TiCl3 [C2/c]
functional: DFT-LDA
remark: doubtful: the smearing may have much effect on the result
net spin moment: 0.24 μB/atom

Nb-Co-Ni-Ag compound NbCo3NiAg [R3m]
functional: r2SCAN meta-GGA
net spin moment: 0.70 μB/atom

Co-Ni-Pt compound CoNi2Pt2 [C2]
functional: SOGGA
net spin moment: 0.77 μB/atom

cesium potassium osmium oxide (CsK2OsO4) [I-4m2]
functional: DFT (PBEsol)
net spin moment: 0.12 μB/atom

SmNbO4 [C2/c]
functional: HSEsol
net spin moment: 0.83 μB/atom

nickel silicide (Ni5Si) [Cmmm], (010) slab, d_slab = 20.4 Å
functional: r2SCAN meta-GGA
net spin moment: 0.31 μB/atom

vanadium manganese tin silicide (V2MnSn5Si) [C2]
functional: DFT (PBEsol)
net spin moment: 0.13 μB/atom

TiBr2I [Cmcm]
functional: r²SCAN+D3(BJ)
remark: doubtful: the cell's symmetry or starting geometry may have kept it from a lower structure
net spin moment: 0.04 μB/atom

CeCuOTe [P4/nmm]
functional: optPBE-vdW
net spin moment: 0.25 μB/atom

Ir-Co-Ni-Al compound IrCoNiAl3 [Amm2], (010) slab, d_slab = 4.1 Å
functional: HSE06 hybrid DFT
net spin moment: 0.26 μB/atom

β-Co2As2O7, (110) slab, d_slab = 9.9 Å
functional: HSE06 hybrid DFT
net spin moment: 0.55 μB/atom

Co4Fe5WVTi [P1]
functional: DFT (PBEsol)
net spin moment: 0.38 μB/atom

Cr-Rh compound CrRh8, (100)-oriented film, ≈8-Å-thick layer, film plane {110} in the underlying cubic frame, outermost Rh exchanged for Co
functional: DFT-LDA
remark: doubtful
net spin moment: 0.58 μB/atom

Mn-Pd-Ni-Ga compound MnPdNiGa [I-4m2]
functional: HSE06 hybrid DFT
net spin moment: 1.21 μB/atom

FeAsO4 [Pmn2_1], (100) slab, d_slab = 11.6 Å
functional: DFT (PBEsol)
remark: not the ground state
net spin moment: 0.83 μB/atom

Co2NiAl [I-4m2]
functional: DFT-LDA
net spin moment: 0.60 μB/atom

gadolinium palladium antimonide (GdPdSb) [P6_3mc]
functional: BEEF-vdW
net spin moment: 2.33 μB/atom

Ti-Pd-Pt-In compound Ti3PdPt2In3 [P-6]
functional: BEEF-vdW
net spin moment: 0.18 μB/atom

BaY2NiO5 [Immm], (100) surface, 7.5 Å film
functional: HSE06 hybrid DFT
remark: not the ground state; doubtful: two programs disagree under PBEsol
net spin moment: 0.22 μB/atom

B2 CdDy, (110) slab, d_slab = 13.1 Å
functional: DFT (PBEsol)
net spin moment: 2.35 μB/atom

GdCd2 [P6/mmm], (11-20) surface, 7.4 Å film
functional: DFT (PBEsol)
net spin moment: 2.50 μB/atom

indium manganese vanadium fluoride (InMnVF6) [P312], (11-20) slab, d_slab = 5.5 Å
functional: PBEsol+U
net spin moment: 0.78 μB/atom

Co-Ni-Pt compound Co4Ni5Pt [Amm2]
functional: HSE06 hybrid DFT
net spin moment: 1.24 μB/atom

nickel vanadium oxide (NiV2O6) [C2/c], (001) slab, d_slab = 10.6 Å
functional: r²SCAN+rVV10
net spin moment: 0.22 μB/atom

Mn-Ni-Al compound Mn2NiAl3 [P4/mmm], (110) slab, d_slab = 7.8 Å
functional: HISS
net spin moment: 1.26 μB/atom

Fe-Pt compound FePt2, (10-10)-oriented film, ~15 Å thick
functional: r2SCAN meta-GGA
net spin moment: 1.38 μB/atom

manganese nickel sulfide (MnNiS4) [C2/m]
functional: r2SCAN meta-GGA
net spin moment: 0.47 μB/atom

Co-Ni compound Co3Ni2 [R-3m]
functional: DFT-LDA
net spin moment: 1.20 μB/atom
lab value: Co0.6Ni0.4 (alloy, Fm-3m): saturation moment per atom = 1.33 μB

Fe-Co-Pd compound FeCo3Pd2 [P-3m1], (10-10) slab, d_slab = 4.5 Å
functional: DFT (PBEsol)
net spin moment: 1.49 μB/atom

Mo-Mn-Al compound MoMn2Al [P4/mmm], (110) slab, d_slab = 8.3 Å
functional: r2SCAN meta-GGA
remark: doubtful
net spin moment: 1.40 μB/atom

Mn-Co-Ni compound MnCo4Ni2 [Cm]
functional: DFT (PBEsol)
net spin moment: 0.92 μB/atom

LaMnSbO6 [P312]
functional: TASK
net spin moment: 0.33 μB/atom